Calculated properties

When the reaction MoOCl3* + H2 → MoHOCl2* + HCl on CH3-terminated a-SiO2 (a proxy for SiOCH, with Si-CH3 and OH coverages of 2.8 and 1.4 nm⁻², respectively) holding the species formed in O-H* + MoOCl4 → O-MoOCl3* + HCl (slab cell with a surface area of 1.45 nm²) is calculated with HSE06-D3(BJ)//r²SCAN+rVV10 (remark: not checked against measurements; one patch of a glass that a learned potential made; the reference surface relaxed to a lower form; the slab may have a lower form), the activation energy E_a referenced to the adsorbed state is 1.20 eV, the saddle-point energy relative to the isolated reactants is 1.10 eV, the ΔE_rxn (separated reactants → adsorbed products) is 0.40 eV, the ΔE_rxn (separated reactants → separated products) is 0.64 eV and the by-product desorption energy is 0.23 eV.
When the reaction Ga(CH3)3(g) + H* → Ga(CH3)2* + CH4(g) (exchange with a surface group; the two bonds swap partners) at a surface Si atom on Si(110):H (lateral cell size 1.25 nm²) is calculated with RPBE//r²SCAN+rVV10 (remark: not checked against measurements), the forward barrier from the adsorbed state is 1.43 eV, the ΔE_TS (vs. separated reactants) is 1.67 eV, the back-reaction barrier from the surface-bound products is 2.03 eV and the largest energy rise from any state to any later state along the reaction coordinate, including product desorption is 1.67 eV.